First-principles data

Q: What does r2SCAN+rVV10 shifted to the HSE06 gap give for CeTlCsBr6 in P-31c, no. 163?
A: The n(E ⊥ c) at 589 nm is 2.15 and the refractive index along the c axis at 589 nm is 1.94.

Q: What does r2SCAN shifted to the HSE06 gap+SOC give for AgTlB2Br8 in R-3, no. 148?
A: The n(E ⊥ c) at 589 nm is 2.07 and the refractive index along the c axis at 589 nm is 2.06.

Q: What does r2SCAN shifted to the HSE06 gap give for Be2SrK2Cl8 in R-3m, no. 166?
A: The n(E ⊥ c) at 589 nm is 1.68 and the refractive index along the c axis at 589 nm is 1.69.

Q: What does r2SCAN+rVV10 shifted to the HSE06 gap give for C16H26Cl2CoN2O2 in P-1, no. 2?
A: The refractive index for 589 nm light polarised at an angle of 43° to the b-axis is 1.53, the refractive index at 589 nm in a direction 27° from the a axis is 1.71 and the n at 589 nm along the indicatrix axis 6° from the crystallographic c axis is 1.74.